{"formula": "bismuth manganese iron oxide (Bi2MnFeO6)", "sg": "No. 123", "xc": "SevenNet-0 (machine-learned potential)", "average volume per atom [Å³/atom]": 12}
{"formula": "TaTeF2", "sg": "No. 123", "xc": "DFT (LDA)", "DOS near EF (about ±0.2 eV) [states/eV per atom]": 0.515, "Fermi velocity averaged over the Fermi surface [10⁵ m/s]": 5.003}
{"formula": "Ag-Cu-Al compound Ag2CuAl9", "sg": "No. 123", "case": "(001) biaxial strain, ε = +2.4%", "xc": "DFT (LDA)", "calculated VBM–CBM gap [eV]": 0.0}
{"formula": "vanadium zirconium sulfide (VZrS4)", "sg": "No. 10", "xc": "PBE+D3(BJ)", "ΔHf [eV atom⁻¹]": -1.3}
{"formula": "strontium aluminum niobium oxide (Sr3AlNbO7)", "sg": "No. 107", "xc": "SevenNet-l3i5 (machine-learned potential)", "ΔHf [eV atom⁻¹]": -2.9}
{"formula": "Ag-Al compound AgAl", "sg": "No. 187", "case": "under uniaxial strain of +1.6% in the [0001] direction", "xc": "SevenNet-0 (machine-learned potential)", "E_strain [meV atom⁻¹]": 1.043, "σ (uniaxial, tension positive) [GPa]": 1.209}
{"formula": "GeSi5", "sg": "C2/m", "case": "-0.5% uniaxial strain along [001]", "xc": "DFT-PBE", "E_strain [meV atom⁻¹]": 0.316, "σ (uniaxial, tension positive) [GPa]": -0.969}
{"formula": "AuSbS2", "sg": "No. 99", "xc": "revPBE+D3(BJ)", "lowest q = 0 optical phonon frequency ν_opt (minus sign if imaginary) [1/cm]": 62.40}
{"formula": "cubic perovskite BaBiO3", "case": "starting from the Pm-3m structure", "xc": "DFT-PBE", "ΔHf [eV atom⁻¹]": -1.7}
{"formula": "GeSiO4", "sg": "No. 14", "case": "under uniaxial strain of +2% in the [001] direction", "xc": "GLLB-SC", "calculated minimum direct band gap [eV]": 4.743}
{"formula": "NaSbSe2", "sg": "R-3m", "xc": "DFT-PBE", "ΔHf [eV atom⁻¹]": -0.6}
{"formula": "AlPS4", "sg": "P-42c", "case": "+1% biaxial strain in the (001) plane", "xc": "PBE+D3(BJ)", "remark": "without LO-TO splitting", "ω_max(Γ) [1/cm]": 579}